Simulation summary

Within PBEsol on r²SCAN geometries, Sn replacing Ti (Sn_Ti) in titanium disilicide (TiSi2) (space group Cmcm) (rich limits from the elemental reference phases or the onset of spontaneous vacancy formation, neglecting secondary compound phases) (remark: not checked against measurements) is found to have a solution energy (Ti-rich, Sn from bulk Sn) of 6.13 eV and a solution energy (Si-rich, Sn from bulk Sn) of 4.11 eV.
Within RPBE on rescaled r²SCAN geometries, I bound to the Ir vacancy in iridium dioxide (IrO2) (space group P42/mnm) (iodine absorbed from gaseous I2 at a site bordered by 6 O, counting the cost of creating the vacancy by moving one Ir to its elemental phase) (remark: not checked against measurements) is found to have a solution energy (without zero-point energy) of 3.79 eV and a solution energy (with zero-point energy from r2SCAN) of 3.82 eV.
Within r²SCAN+rVV10 on r²SCAN geometries, interstitial Ru in amorphous Sc2O3 (total charge +2, EF halfway between the band edges, sample mean over cells with the metal at each cell's lowest-energy site) (remark: not checked against measurements; a learned potential made the glass; the glass settled further in some cells) is found to have a solution energy (against bulk Ru) of 2.52 eV and a solution energy (against a free Ru atom) of -4.15 eV.
Pt replacing N (Pt_N) in Nb4N3 (space group I4/mmm) (most stable of the symmetry-inequivalent sites, chemical-potential limits from the pure elements or the onset of spontaneous vacancies, other compounds neglected) was studied in RPBE on r²SCAN geometries (remark: not checked against measurements), where its solution energy (Nb-rich, Pt from bulk Pt) equals 3.93 eV and its solution energy (N-rich, Pt from bulk Pt) equals 5.76 eV.
O trapped at a vacancy of Ti in Ti3SiC2 (space group P63/mmc) (the lowest of the inequivalent Ti sites, O next to 3 Ti, one Si atom moved from its own site to a site of Ti, including the vacancy's formation, O taken from H2O with release of H2, removed Ti referred to the pure element) was studied in RPBE on rescaled r²SCAN geometries (remark: not checked against measurements), where its solution energy (without zero-point energy) equals 3.55 eV and its solution energy (with zero-point energy from r2SCAN) equals 3.34 eV.
I trapped at a vacancy of N in HfN (space group Fm-3m) (I next to 6 Hf and 12 N, including the vacancy's formation, I taken from HI with release of H2, removed N referred to the pure element) was studied in RPBE on rescaled r²SCAN geometries (remark: not checked against measurements; the small cell strains the trapped impurity, raising its energy), where its solution energy (without zero-point energy) equals 10.89 eV and its solution energy (with zero-point energy from r2SCAN) equals 10.93 eV.
Within PBEsol on r²SCAN geometries, Be replacing Al (Be_Al) in purple gold (AuAl2) (space group Fm-3m) (rich limits from the elemental reference phases or the onset of spontaneous vacancy formation, neglecting secondary compound phases) (remark: not checked against measurements) is found to have a solution energy (Au-rich, Be from bulk Be) of 0.25 eV and a solution energy (Al-rich, Be from bulk Be) of 0.93 eV.
interstitial Co in amorphous Si4O5N2 (total charge +3, EF halfway between the band edges, sample mean over cells with the metal at each cell's lowest-energy site) was studied in r2SCAN meta-GGA (remark: not checked against measurements; a learned potential made the glass; charge or spin leaves the guest in some cells), where its solution energy (against bulk Co) equals 6.97 eV and its solution energy (against a free Co atom) equals 2.34 eV.
An O interstitial (O_i) in zirconium mononitride (ZrN) (space group Fm-3m) (energetically preferred site, O with 4 Zr and 4 N neighbors, H2O as the O source, H2 released) was studied in r2SCAN meta-GGA (remark: not checked against measurements), where its solution energy (without zero-point energy) equals 1.66 eV and its solution energy (with zero-point energy) equals 1.48 eV.
Within RPBE on r²SCAN geometries, interstitial Cu in Ni2Si (space group Pnma) (remark: not checked against measurements) is found to have a solution energy (against bulk Cu) of 3.41 eV.
Ca replacing Rh (Ca_Rh) in rhodium aluminide (RhAl) (space group Pm-3m) was studied in optB86b-vdW on r²SCAN geometries (remark: not checked against measurements; may not be converged with the cell's size), where its solution energy (against bulk Ca and bulk Rh) equals 3.84 eV.
Within r2SCAN meta-GGA, Ir on C's site in TaC (space group Fm-3m) (remark: not checked against measurements) is found to have a solution energy (against bulk Ir and diamond) of 4.93 eV.